Computed values

crystal, case, functional, remark, result
the aqueous cleavage of the In-P bond of In(OH)2(H2O)-PH2 (a cluster model of InP) by HF, "2 further explicit waters, etchant at 1 mol/L, a path on which the metal first binds the new group", ωB97M-V/C-PCM//B3LYP-D4, this method missed its lab check; includes the metal's uptake of water; the metal may hold too few waters, "relative Gibbs energy of the pre-reactive complex (25 °C, separated reactants as zero) -9.2 kJ/mol; Gibbs free energy change from the isolated reactants to the first transition state, which involves hydrogen transfer, at 25 °C 60.4 kJ/mol; relative Gibbs free energy of INT1 vs. separated reactants (bond intact, no new non-water group on the metal, 25 °C) 15.8 kJ/mol; relative free energy of the second TS (reference: separated reactants), In–F bond forming as the In–O bond breaks, 25 °C 35.3 kJ/mol; Gibbs free energy change at 25 °C from the separated reactants to the second intermediate, with the bond intact and a new non-water ligand on the metal center -5.2 kJ/mol; Gibbs free energy of TS3 (In-P bond cleavage) relative to the separated reactants at 25 °C 1.0 kJ/mol"
two-HF pathway for Si–N cleavage of the silicon nitride model cluster Si(NHSiH₃)₂(NH₂)-NHSiH₃ in water, "with 3 extra water molecules treated explicitly, 1 mol L⁻¹ preassembled etchant, via an associative pathway", ωB97M-V/SMD//B3LYP-D4, this method missed its lab check, "relative Gibbs energy of the pre-reactive complex (25 °C, separated reactants as zero) -16.5 kJ/mol; ΔG‡(TS1) vs. separated reactants (Si–F formation + H transfer, 25 °C) 16.3 kJ/mol; Gibbs free energy of the first intermediate (adduct) relative to the separated reactants at 25 °C -43.5 kJ/mol; G(TS2, 2 H transfers) − G(separated reactants) at 25 °C -28.4 kJ/mol; G_rel of intermediate 2 (adduct, 25 °C, reference: reactants at infinite separation) -47.7 kJ/mol; Gibbs free energy of TS3 (Si-N bond cleavage) relative to the separated reactants at 25 °C -13.4 kJ/mol"
reaction of OH⁻ with Ge(OGeH₃)(GeH₃)₂-GeH₃ in water breaking the Ge-Ge bond (cluster model of Ge under native GeOx), "3 additional explicit water molecules, 1 M etchant, direct pathway without adduct formation", ωB97M-V/C-PCM//B3LYP-D4, this method missed its lab check, "relative Gibbs energy of the pre-reactive complex (25 °C, separated reactants as zero) 40.1 kJ/mol; G(TS2) − G(separated reactants) for H transfer at 25 °C 76.1 kJ/mol; product-complex free energy at 25 °C, referenced to the free reactants 17.2 kJ/mol"
the aqueous cleavage of the Si-O bond of Si(OSiH3)(OH)2-OSiH3 (a cluster model of SiO2) by water, "no further explicit waters, etchant at 1 mol/L, associative path", LC-ωPBE-D3(BJ)/SMD//B3LYP-D4, this method missed its lab check, "relative Gibbs energy of the pre-reactive complex (25 °C, separated reactants as zero) 8.7 kJ/mol; G(TS1) − G(separated reactants) for Si–O formation at 25 °C 107.6 kJ/mol; ΔG(separated reactants → intermediate adduct) at 25 °C 97.8 kJ/mol; G(TS2) − G(separated reactants) for Si–O bond breaking with H transfer at 25 °C 143.8 kJ/mol; product-complex free energy at 25 °C, referenced to the free reactants 34.2 kJ/mol"
the aqueous cleavage of the Nb-N bond of NbO(OH)2-NHNbO(OH)2 (a cluster model of the oxidised surface of a nitride of Nb) by HF2⁻, "3 further explicit waters, etchant at 1 mol/L, a path on which the metal first binds the new group", ωB97M-V/SMD//B3LYP-D4, "this method missed its lab check; includes the metal's uptake of water; the metal may hold too few waters; forms with a further bridge, which can be much lower, were left out", "relative Gibbs energy of the pre-reactive complex (25 °C, separated reactants as zero) -78.3 kJ/mol; G(TS1) − G(separated reactants) for Nb–F formation at 25 °C -60.2 kJ/mol; Gibbs free energy change at 25 °C from the separated reactants to the second intermediate, with the bond intact and a new non-water ligand on the metal center -134.9 kJ/mol; product-complex free energy at 25 °C, referenced to the free reactants -184.7 kJ/mol"
the aqueous cleavage of the Si-N bond of Si(OSi(OH)3)(OH)2-NHSiH3 (a cluster model of nitride with silica on it) by H2PO4⁻, "3 further explicit waters, etchant at 1 mol/L, associative path", ωB97M-V/SMD//B3LYP-D4, this method missed its lab check, "relative Gibbs energy of the pre-reactive complex (25 °C, separated reactants as zero) -8.7 kJ/mol; G(TS1) − G(separated reactants) for Si–O formation at 25 °C 38.0 kJ/mol; ΔG(separated reactants → intermediate adduct) at 25 °C -13.1 kJ/mol; Gibbs energy at 25 °C of the second transition state, where the silicon–nitrogen bond breaks, referenced to infinitely separated reactants -2.2 kJ/mol; product-complex free energy at 25 °C, referenced to the free reactants -42.6 kJ/mol"
OH⁻-induced Si–Si cleavage of SiH(SiH₃)₂-SiH₃ in water (cluster model for Si), "1 M etchant, 2 more waters treated explicitly, associative channel", LC-ωPBE-D3(BJ)/SMD//B3LYP-D4, this method missed its lab check, "relative Gibbs energy of the pre-reactive complex (25 °C, separated reactants as zero) 30.9 kJ/mol; G(TS1) − G(separated reactants) for Si–O formation at 25 °C 45.8 kJ/mol; Gibbs free energy of the first intermediate (adduct) relative to the separated reactants at 25 °C 32.8 kJ/mol; ΔG_TS2 (Si-Si breaking, T = 25 °C, relative to the free reactants) 66.5 kJ/mol; Gibbs free energy change at 25 °C from the separated reactants to the second intermediate, with the bond broken and a new group bonded to the central atom 54.8 kJ/mol; ΔG‡ for H transfer via TS3 measured from the separated reactants at 25 °C 53.6 kJ/mol"
the aqueous cleavage of the Si-B bond of SiH2(OH)-BH3⁻ (a cluster model of boron-doped silicon) by HF2⁻ with NH4⁺, "3 further explicit waters, etchant at 1 mol/L, its parts already together, direct path with no adduct", r2SCAN-D4/SMD//B3LYP-D4, this method missed its lab check, "relative Gibbs energy of the pre-reactive complex (25 °C, separated reactants as zero) 17.2 kJ/mol; Gibbs free energy change from the isolated reactants to the first transition state, which involves hydrogen transfer, at 25 °C 74.5 kJ/mol; relative Gibbs energy of the intermediate (bond unbroken, 25 °C, separated reactants = 0) 29.7 kJ/mol; product-complex free energy at 25 °C, referenced to the free reactants -96.2 kJ/mol"
the aqueous cleavage of the Zr-O bond of ZrF3-OSi(OH)3 (a cluster model of a silicate of Zr) by water, "3 further explicit waters, in pure water, hydrolysis", PBE0-D3(BJ)/SMD//B3LYP-D4, "this method missed its lab check; includes the metal's uptake of water; the metal may hold too few waters; forms with a further bridge, which can be much lower, were left out", "relative Gibbs energy of the pre-reactive complex (25 °C, separated reactants as zero) -65.4 kJ/mol; ΔG(separated reactants → TS) at 25 °C for Zr–O rupture -7.0 kJ/mol; product-complex free energy at 25 °C, referenced to the free reactants -39.7 kJ/mol"
aqueous Si-O scission with F⁻ as the etching species (Si(OSiH₃)(OH)₂-OSiH₃ cluster for SiO₂), "1 extra explicit H2O, 1 M etchant, associative mechanism", ωB97M-V/C-PCM//B3LYP-D4, "this method missed its lab check; with so few waters the separated reactants lie too high, so the etchant seems too reactive", "relative Gibbs energy of the pre-reactive complex (25 °C, separated reactants as zero) -20.6 kJ/mol; G(TS1) − G(separated reactants) for Si–F formation at 25 °C 2.4 kJ/mol; ΔG(separated reactants → intermediate adduct) at 25 °C -15.0 kJ/mol; Gibbs energy at 25 °C of the second transition state, where the silicon–oxygen bond breaks, referenced to infinitely separated reactants 26.4 kJ/mol; product-complex free energy at 25 °C, referenced to the free reactants 1.6 kJ/mol"
the aqueous cleavage of the Si-H bond of Si(SiH3)3-H (a cluster model of silicon) by water, "no further explicit waters, etchant at 1 mol/L, direct path with no adduct", DLPNO-CCSD(T)/CBS//B3LYP-D4 plus ωB97M-V/SMD solvation, this method missed its lab check, "relative Gibbs energy of the pre-reactive complex (25 °C, separated reactants as zero) 11.4 kJ/mol; Gibbs free energy of activation for Si–O bond formation, Si–H bond cleavage and H transfer at 25 °C relative to the separated reactants 203.4 kJ/mol; product-complex free energy at 25 °C, referenced to the free reactants -18.6 kJ/mol"
aqueous-phase scission of the silicon–oxygen bond in Si(OSiH₃)F₂-OSiH₃ (a molecular model for SiO₂) by the HF₂⁻ ion, "1 M etchant, 2 more waters treated explicitly, associative channel", PBE0-D3(BJ)/SMD//B3LYP-D4, this method missed its lab check, "relative Gibbs energy of the pre-reactive complex (25 °C, separated reactants as zero) 27.5 kJ/mol; G(TS1) − G(separated reactants) for Si–F formation at 25 °C 31.3 kJ/mol; Gibbs free energy of the first intermediate (adduct) relative to the separated reactants at 25 °C 8.2 kJ/mol; free energy of the second transition state (Si–F bond formation and hydrogen transfer) with respect to the isolated reactants at 25 °C 40.1 kJ/mol; G_rel of intermediate 2 (adduct, 25 °C, reference: reactants at infinite separation) 32.3 kJ/mol; Int3 adduct free energy vs. free reactants (25 °C) 8.8 kJ/mol"
Si etch reaction in which HF(aq) and H₃O⁺(aq) cleave the Si-Si bond of the model cluster SiH(SiH₃)(OH)-SiH₃, "with 3 extra water molecules treated explicitly, 1 mol L⁻¹ preassembled etchant, via an associative pathway", LC-ωPBE-D3(BJ)/SMD//B3LYP-D4, this method missed its lab check, "relative Gibbs energy of the pre-reactive complex (25 °C, separated reactants as zero) 20.3 kJ/mol; ΔG‡(TS1) vs. separated reactants (Si–F formation + H transfer, 25 °C) 85.2 kJ/mol; Gibbs free energy of the first intermediate (adduct) relative to the separated reactants at 25 °C 71.3 kJ/mol; G_rel of intermediate 2 (adduct, 25 °C, reference: reactants at infinite separation) 24.7 kJ/mol; Gibbs energy of the third transition state relative to the separated reactants (Si-Si breaks and 2 H transfers, 25 °C) 122.5 kJ/mol; product-complex free energy at 25 °C, referenced to the free reactants -84.8 kJ/mol"
aqueous cleavage of the Si-N bond of Si(SiH3)3-NHSiH3 (a cluster model of silicon-rich nitride) by water (helped by H3PO4), "3 additional explicit water molecules, 1 M etchant, direct pathway without adduct formation", PBE0-D3(BJ)/SMD//B3LYP-D4, this method missed its lab check, "relative Gibbs energy of the pre-reactive complex (25 °C, separated reactants as zero) 28.5 kJ/mol; free-energy barrier from the separated reactants for Si–O bond formation and Si–N bond cleavage with hydrogen transfer at 25 °C 44.8 kJ/mol; product-complex free energy at 25 °C, referenced to the free reactants -17.1 kJ/mol"
the aqueous cleavage of the Si-N bond of Si(OH)3-NHSiH3 (a cluster model of silicon nitride) by HF2⁻, "2 further explicit waters, etchant at 1 mol/L, associative path", LC-ωPBE-D3(BJ)/SMD//B3LYP-D4, this method missed its lab check, "relative Gibbs energy of the pre-reactive complex (25 °C, separated reactants as zero) 9.1 kJ/mol; G(TS1) − G(separated reactants) for Si–F formation at 25 °C 48.6 kJ/mol; Gibbs free energy of the first intermediate (adduct) relative to the separated reactants at 25 °C 28.5 kJ/mol; G(TS2, 2 H transfers) − G(separated reactants) at 25 °C 52.6 kJ/mol; G_rel of intermediate 2 (adduct, 25 °C, reference: reactants at infinite separation) 9.5 kJ/mol; Gibbs free energy of TS3 (Si-N bond cleavage) relative to the separated reactants at 25 °C 18.3 kJ/mol"
splitting of Si(CH₂SiH₃)(OH)₂-NHSiH₃ (model cluster for SiCN) at its Si–N bond by the OH⁻ anion together with the N(CH₃)₄⁺ cation in aqueous medium, "with 3 extra water molecules treated explicitly, 1 mol L⁻¹ preassembled etchant, via an associative pathway", r2SCAN-D4/SMD//B3LYP-D4, this method missed its lab check, "relative Gibbs energy of the pre-reactive complex (25 °C, separated reactants as zero) -17.9 kJ/mol; G(TS1) − G(separated reactants) for Si–O formation at 25 °C 41.9 kJ/mol; Gibbs free energy of the first intermediate (adduct) relative to the separated reactants at 25 °C 23.2 kJ/mol; G(TS2) − G(separated reactants) for H transfer at 25 °C 46.4 kJ/mol; G_rel of intermediate 2 (adduct, 25 °C, reference: reactants at infinite separation) 45.3 kJ/mol; Gibbs free energy of TS3 (Si-N bond cleavage) relative to the separated reactants at 25 °C 48.0 kJ/mol"
"aqueous scission of the Si-Si bond in SiHF-Si by HF together with H₃O⁺ on the edge of a 10-atom silicon cage terminated with H, a cluster model of Si (100)", "with 3 extra water molecules treated explicitly, 1 mol L⁻¹ preassembled etchant, via an associative pathway", ωB97M-V/SMD//B3LYP-D4, this method missed its lab check, "relative Gibbs energy of the pre-reactive complex (25 °C, separated reactants as zero) 28.8 kJ/mol; ΔG(separated reactants → intermediate adduct) at 25 °C 44.3 kJ/mol; TS2 free energy relative to the sum of the isolated reactants (Si-Si breaking, transfer of 2 H, T = 25 °C) 99.8 kJ/mol; product-complex free energy at 25 °C, referenced to the free reactants -69.6 kJ/mol"
aqueous cleavage of the Si-B bond of Si(OH)3-BH3⁻ (a cluster model of boron-doped silicon) by F⁻, "3 extra explicit H2O, [etchant] = 1 M, dissociative mechanism", ωB97M-V/SMD//B3LYP-D4, this method missed its lab check; continuum solvation is poor at so high a charge, "relative Gibbs energy of the pre-reactive complex (25 °C, separated reactants as zero) 33.4 kJ/mol; Gibbs free energy change from the isolated reactants to the first transition state, which involves hydrogen transfer, at 25 °C 153.5 kJ/mol; free energy ΔG of the first reaction intermediate (scissile bond intact) relative to the separate reactants at 25 °C 55.2 kJ/mol; G(TS2, 3 H transfers) − G(separated reactants) at 25 °C 90.1 kJ/mol; ΔG of IM2 relative to isolated reactants at 25 °C (bond broken, vacated site empty) 56.6 kJ/mol; Gibbs energy ΔG of transition state 3 (silicon–fluorine bond formation) at 25 °C with respect to the reactants at infinite separation 81.1 kJ/mol"
the aqueous cleavage of the Si-N bond of Si(OH)F2-NHSiH3 (a cluster model of silicon nitride) by HF2⁻ with NH4⁺, "3 further explicit waters, etchant at 1 mol/L, its parts already together, associative path", r2SCAN-D4/SMD//B3LYP-D4, this method missed its lab check, "relative Gibbs energy of the pre-reactive complex (25 °C, separated reactants as zero) 6.3 kJ/mol; G(TS1) − G(separated reactants) for Si–F formation at 25 °C 26.6 kJ/mol; Gibbs free energy of the first intermediate (adduct) relative to the separated reactants at 25 °C -2.1 kJ/mol; G(TS2, 2 H transfers) − G(separated reactants) at 25 °C 3.8 kJ/mol; G_rel of intermediate 2 (adduct, 25 °C, reference: reactants at infinite separation) -13.9 kJ/mol; Gibbs energy ΔG of transition state 3 (silicon–oxygen bond formation) at 25 °C with respect to the reactants at infinite separation 11.8 kJ/mol"
"Si-H bond of Si(SiH₃)(OH)₂-H, a cluster model of Si, cleaved in water by HF with H₃O⁺", "with 3 extra water molecules treated explicitly, 1 mol L⁻¹ preassembled etchant, via an associative pathway", ωB97M-V/SMD//B3LYP-D4, this method missed its lab check, "relative Gibbs energy of the pre-reactive complex (25 °C, separated reactants as zero) 23.0 kJ/mol; ΔG_TS1 vs. isolated reactants (Si–F bond making plus 3 H transfers, T = 25 °C) 50.7 kJ/mol; ΔG(separated reactants → intermediate adduct) at 25 °C 6.1 kJ/mol; Gibbs energy ΔG of the second TS (silicon–hydrogen bond cleavage and 2 hydrogen transfers) relative to the separate reactants at 25 °C 67.5 kJ/mol; product-complex free energy at 25 °C, referenced to the free reactants -89.5 kJ/mol"
HF₂⁻-induced Si–Si cleavage of SiH(SiH₃)₂-SiH₃ in water (cluster model for Si), "1 M etchant, 6 more waters treated explicitly, associative channel", PBE0-D3(BJ)/SMD//B3LYP-D4, this method missed its lab check, "relative Gibbs energy of the pre-reactive complex (25 °C, separated reactants as zero) 33.8 kJ/mol; G(TS1) − G(separated reactants) for Si–F formation at 25 °C 83.0 kJ/mol; Gibbs free energy of the first intermediate (adduct) relative to the separated reactants at 25 °C 70.6 kJ/mol; Gibbs free energy change at 25 °C from the separated reactants to the second intermediate, with the bond broken and a new group bonded to the central atom 120.6 kJ/mol; Gibbs free energy of TS3 (2 H transfers) relative to the separated reactants at 25 °C 128.9 kJ/mol; product-complex free energy at 25 °C, referenced to the free reactants -10.6 kJ/mol"
the aqueous cleavage of the Si-Si bond of SiH2(OH)-SiH3 (a cluster model of silicon) by OH⁻ with N(CH3)4⁺, "3 further explicit waters, etchant at 1 mol/L, its parts already together, associative path", ωB97M-V/C-PCM//B3LYP-D4, this method missed its lab check, "relative Gibbs energy of the pre-reactive complex (25 °C, separated reactants as zero) -25.4 kJ/mol; G(TS1) − G(separated reactants) for Si–O formation at 25 °C 24.6 kJ/mol; Gibbs free energy of the first intermediate (adduct) relative to the separated reactants at 25 °C 0.5 kJ/mol; ΔG_TS2 (Si-Si breaking, T = 25 °C, relative to the free reactants) 3.2 kJ/mol; Gibbs free energy change at 25 °C from the separated reactants to the second intermediate, with the bond broken and a new group bonded to the central atom -34.9 kJ/mol; ΔG‡ for H transfer via TS3 measured from the separated reactants at 25 °C -30.9 kJ/mol"
"SiGe oxide etching by acid hydrolysis with H₃O⁺(aq) (cluster Ge(OH)₃-OSiH₃, Ge-O bond broken)", "no extra explicit H2O, [etchant] = 1 M, associative mechanism", DLPNO-CCSD(T)/CBS//B3LYP-D4 plus ωB97M-V/SMD solvation, "this method missed its lab check; with so few waters the separated reactants lie too high, so the etchant seems too reactive", "relative Gibbs energy of the pre-reactive complex (25 °C, separated reactants as zero) 1.9 kJ/mol; ΔG‡(TS1) vs. separated reactants (Ge–O formation + H transfer, 25 °C) 59.6 kJ/mol; ΔG(separated reactants → intermediate adduct) at 25 °C 21.2 kJ/mol; product-complex free energy at 25 °C, referenced to the free reactants 22.7 kJ/mol"
ethylenediamine-mediated hydrolysis of the organosilicate low-k model compound Si(OSiH₃)(OH)₂–CH₃ at its Si–C bond in aqueous medium, "1 M etchant, 3 more waters treated explicitly, associative channel", PBE0-D3(BJ)/SMD//B3LYP-D4, this method missed its lab check, "relative Gibbs energy of the pre-reactive complex (25 °C, separated reactants as zero) -2.7 kJ/mol; ΔG‡(TS1) vs. separated reactants (Si–O formation + H transfer, 25 °C) 60.7 kJ/mol; ΔG(separated reactants → intermediate adduct) at 25 °C 48.9 kJ/mol; Gibbs energy at 25 °C of the second transition state, where the Si–C bond is cleaved and hydrogen is transferred, referenced to infinitely separated reactants 145.0 kJ/mol; product-complex free energy at 25 °C, referenced to the free reactants -85.0 kJ/mol"